Calculated properties

According to PBE, Eu2AlTaO6 in C2/m has a largest atom-resolved magnetic moment of 6.65 μB, a net magnetization of 1.36 T and an energetic preference for ferromagnetism over the lowest-lying alternative ordering of 1 meV per magnetic atom. At the r²SCAN level, Eu2MgIn in Fm-3m shows a largest atom-resolved magnetic moment of 6.97 μB, a net magnetization of 0.00 T, an absolute DOS spin polarization at E_F of 0.0 % and an energetic preference for ferromagnetism over the lowest-lying alternative ordering of -57 meV per magnetic atom. According to r2SCAN+rVV10, CaFeSi in P4/nmm, No. 129 has a largest atom-resolved magnetic moment of 2.53 μB, a net magnetization of 0.00 T and an absolute DOS spin polarization at E_F of 0.0 %. According to r2SCAN+U, K₇Mn₇Sb₃O₁₈ in P1̄, No. 2 has a largest atom-resolved magnetic moment of 4.28 μB, a net magnetization of 0.00 T and an energetic preference for ferromagnetism over the lowest-lying alternative ordering of -19 meV per magnetic atom.